DFT results

Q: What does r2SCAN+rVV10 give for the reaction O-H* + HfCpCl3 → O-Hf(C5H5)Cl2* + HCl (HfCpCl3 = trichloro(cyclopentadienyl)hafnium) on methyl-terminated amorphous SiO₂ with residual OH (2.8 Si-CH₃ and 1.4 OH per nm²), a model of SiOCH (1.45 nm² cell) (remark: one patch of a glass that a learned potential made; the slab may have a lower form)?
A: The Hf–O bond length of the newly formed bond in the product is 1.93 Å.

Q: What does r2SCAN+rVV10 give for the reaction HfCp2Cl2 → Hf(C5H5)2Cl* + Cl* (HfCp2Cl2 = dichlorobis(cyclopentadienyl)hafnium) on a-HfO₂ (6.7 OH/nm²) (1.19 nm² cell) (remark: one patch of a glass that a learned potential made)?
A: The Hf–O bond length of the newly formed bond in the product is 2.09 Å and the Cl–Hf bond length of the newly formed bond in the product is 2.62 Å.

Q: What does r2SCAN+rVV10 give for the reaction O-H* + HfCp2Cl2 → O-Hf(C5H5)Cl2* + CpH (with further changes of bonds; HfCp2Cl2 = dichlorobis(cyclopentadienyl)hafnium) on amorphous TiO2 with 4.1 OH per nm² (1.46 nm² cell) (remark: one patch of a glass that a learned potential made; other bonds change too)?
A: The Hf–O bond length of the newly formed bond in the product is 2.13 Å.

Q: What does r2SCAN+rVV10 give for the reaction Hf(NEtMe)4 → Hf(NEtMe)3* + NEtMe* (dissociative adsorption) on α-Al₂O₃(0001) with no adsorbates (1.37 nm² cell)?
A: The length of the newly formed Hf-O bond in the product is 2.23 Å and the length of the newly formed N-Al bond in the product is 1.82 Å.